DFT results

4H-SiC, nearest-neighbor $\mathrm{Si_{C}}$–$\mathrm{C_{Si}}$ pair, 4H polytype, charge +1, spin 1/2, on the hexagonal site of C and the quasi-cubic site of Si, about Cs symmetry, nucleus: Si with 3 C at 1.85 to 1.87 Å and 1 Si at 2.26 Å, 2.26 Å from the atom with the most spin, mean of 2 alike
functional: PBEsol on HSE06 geometries
remark: the isotropic part lacks core polarization
²⁹Si isotropic hyperfine coupling constant: -10.7 MHz
anisotropic part b of the silicon-29 hyperfine interaction (where A∥ = a + 2b): -12.9 MHz

diamond cubic Si in Fd-3m, Se on Si's site next to interstitial Ni, charge +1, spin 1/2, about Cs symmetry, nucleus: Si with 4 Si at 2.35 to 2.36 Å, 9.17 Å from the atom with the most spin
functional: r2SCAN on HSE06 geometries
remark: probably depends on the cell's size; the isotropic part lacks core polarization
²⁹Si isotropic hyperfine coupling constant: -19.4 MHz
anisotropic part b of the silicon-29 hyperfine interaction (where A∥ = a + 2b): -1.10 MHz